| Compound | Symmetry | Method | Result |
|---|---|---|---|
| ZrCuAl | P-62m, No. 189 | DFT-r2SCAN | elastic constant (C11) 220 GPa; elastic constant (C12) 78.9 GPa; elastic constant (C13) 99.6 GPa; elastic constant (C33) 195 GPa; elastic constant (C44) 110 GPa |
| ZnTi2Sn2O7 | C2/c, No. 15 | r2SCAN+rVV10 | elastic constant (C44) 20.6 GPa; elastic constant (C55) 18.3 GPa; elastic constant (C66) 9.6 GPa; elastic constant (C15) -10.0 GPa; elastic constant (C25) 3.8 GPa; elastic constant (C35) -6.8 GPa |